Within r2SCAN+rVV10//rev-vdW-DF2, CH2NH2 adsorbed on Al/Cu-terminated θ-CuAl2(101) (remark: the same calculation in rev-vdW-DF2 missed its lab check) is found to have a ΔEf (vs. CH4(g), NH3(g), H2(g)) of 0.54 eV.

Within G0W0@ωB97X-D3(BJ)//ωB97X-D3(BJ), gaseous Te(SH)2 (name: bis(sulfanyl)tellurium) is found to have a BE of occupied level 1 (levels counted from the highest, degeneracies grouped) of 8.7 eV.

Within RPBE//r2SCAN+rVV10, the etch reaction CrF3(s) + 2 Hacac(g) → CrF(acac)2(g) + 2 HF(g) of periodic bulk crystal of CrF3 (R-3c) (remark: only r2SCAN+rVV10 has a lab check's verdict) is found to have an overall reaction energy per removed atom of 0.89 eV.

inward nitrogen diffusion at NiSi2(111) (Si-terminated) (N overlayer of areal density 5.9 nm⁻² (3 atoms per cell), most weakly held atom penetrating from its optimal site no more than 2.58 Å beneath the surface to its optimal site 2.58 to 5.16 Å beneath it, remainder left adsorbed) was studied in RPBE on rescaled rev-vdW-DF2 geometries (remark: not checked against measurements; the layer reconstructs the surface, and other reconstructions may be lower; a whole plane shifted sideways, so it may depend on the slab's size), where its ZPE-uncorrected overall barrier equals 1.57 eV.

Within r²SCAN, Te substituting for O in bixbyite indium oxide (spin state with total moment 0 μB for defect charge +6 and 1 μB for defect charge +5, metastable form of the defect at charge +6) (remark: it has rearranged away from the named sites; a lower state was found; one charge is never the lowest (negative U); an unsure charge correction; one vibration describes it poorly; the host also self-traps holes; such barriers missed their lab check, and real ones can be far lower) is found to have a classical hole-capture energy barrier from the crossing of the configuration-coordinate curves, initial charge +5 of 0.28 eV.

Within LAK on r2SCAN geometries, antimony-doped Si3Ge (P-4m2) containing 3.8×10²⁰ cm⁻³ of substitutional Sb_Si (1.04% of that sublattice) (ordered alloy host, neutral dopants in a periodic supercell, site with 2 Si and 2 Ge neighbors, lattice fixed at undoped r2SCAN values, C2v site, without spin-orbit coupling) (remark: not checked against measurements; another form is close in energy, and other methods may prefer it) is found to have a Fermi energy referenced to the CBM (RBA, dopant-free host, same electron density) of 0.268 eV and a N(EF) of the undoped host with rigid bands filled to the same electron concentration of 3.2e+21 per eV per cm³.

Within rev-vdW-DF2, CH2CHCO adsorbed on the Ni(111) surface is found to have a net QTAIM charge on the adsorbate of -0.68 e, a ΔΦ_ads at an area of 0.85 nm² per adsorbate of -0.39 eV and a top harmonic vibrational frequency of the adsorbed species of 3031 cm⁻¹.

cubic aluminum antimonide (F-43m, No. 216) (shear plane (111), shear direction [-1-12], remaining stresses zero) was studied in RPBE, where its shear component of the Cauchy stress at an imposed shear strain of 1.4% equals 0.35 GPa, its shear component of the Cauchy stress at an imposed shear strain of 3.5% equals 0.88 GPa, its shear component of the Cauchy stress at an imposed shear strain of 7% equals 1.83 GPa, its shear component of the Cauchy stress at an imposed shear strain of 10.5% equals 2.83 GPa, its shear component of the Cauchy stress at an imposed shear strain of 14% equals 3.85 GPa and its shear component of the Cauchy stress at an imposed shear strain of 17.5% equals 4.83 GPa.

B on Al's site next to Li on Al's site in wurtzite AlN (P63mc) (charge -2, atom: N with 1 B at 1.54 Å, 2 Al at 1.86 to 1.87 Å and 1 Li at 2.12 Å, 1.5 Å from the defect) was studied in HSE06 ΔSCF on r2SCAN geometries (remark: such values missed their lab check), where its N 1s core-level shift relative to the perfect crystal equals -1.68 eV.

Within PBEsol on HSE06 geometries, Al substituting for Ga paired with Ti substituting for Ga in beta-gallium oxide (charge 0, spin 1/2, on the Ga site with 6 O at a mean 2.00 Å and the Ga site with 6 O at a mean 2.00 Å, about C1 symmetry, nucleus: Ga with 4 O at 1.82 to 1.86 Å, 3.33 Å from the atom with the most spin) is found to have a ⁶⁹Ga quadrupole coupling constant of 14.6 MHz and an atomic spin population (Voronoi partitioning) of 0.002 electrons.

Within LAK on r2SCAN geometries, a Ga atom (bonded to 5 O; 3.72 Å from the defect) at an O vacancy holding one H (charge -1; as H on metal; the missing O was bonded to 1 In and 2 Zn; nearest metals Zn at 1.7 Å, Zn at 1.9 Å, In at 2.3 Å, Ga at 3.3 Å and Ga at 3.7 Å) in amorphous In-Ga-Zn-O (In:Ga:Zn = 1:2:1) (remark: such values missed their lab check; a learned potential made the glass; metals trap two of the electrons, and in HSE06 such forms are almost never as stable as charge +1) is found to have a ⁷¹Ga quadrupole coupling C_Q (eQV_zz/h) of 10.4 MHz.

Within harmonic transition-state theory on RPBE//rev-vdW-DF2, the step Zn(N,N'-dimethylacetamidinate)* → Zn* + N,N'-dimethylacetamidinate* on Co(0001) (Me-amd: N,N'-dimethylacetamidinate) (remark: the saddle has no imaginary mode on a rigid slab) is found to have a log₁₀ of the forward rate constant kf (s⁻¹) at 200 °C of 4.2, a log₁₀ of the forward rate constant kf (s⁻¹) at 300 °C of 5.5, a log₁₀ of the forward rate constant kf (s⁻¹) at 400 °C of 6.3 and a log₁₀(k_−1/s⁻¹), reverse step, per site with θ = 1 for each reacting adsorbate, T = 300 °C of 4.5.

Within LC-ωPBE-D3(BJ)/SMD//B3LYP-D4, the aqueous cleavage of the Si-Sb bond of SiH2(OH)-SbH2 (a cluster model of antimony-doped silicon) by acid hydrolysis with H3O⁺ (3 additional explicit water molecules, 1 M etchant, associative mechanism) (remark: this method missed its lab check; no saddle was found, so a constrained structure stands in for it; probably too high, as the hydronium must stay beside the bond) is found to have a ΔG‡(TS2) with respect to the separated reactants for Si–O bond formation at 25 °C of 86.8 kJ/mol.

Within CCSD(T)//ωB97X-D3(BJ), dissociative ionization of gaseous SnF4(PH3) into SnF3(PH3) + F⁺ + 2 e⁻ by electron impact (remark: not checked against measurements) is found to have a reaction threshold energy from thermochemistry at 0 K of 22.16 eV.

Within HSE06-D3(BJ) on r2SCAN+rVV10 geometries, a heterobilayer with WSe2 on top of polar CuBiP2Se6 (2×2 on 1×1 unit cells, polar layer strained to match, value with its dipole toward WSe2 minus value with it pointing away) (remark: not checked against measurements; probably too large, from the D3 term) is found to have a (E_final − E_initial)/A of -2.84 meV/Å².

Within r²SCAN, Co on Sn's site in rutile SnO2 (P42/mnm) (net spin 2 μB at charge +1 and 1 μB at charge 0) (remark: the spin is unsure; one charge would lose its carrier to a band; this method missed its lab check) is found to have a trap level Et − Ev (+/0) of -0.06 eV and a trap depth Ec − Et (+/0) of 1.84 eV.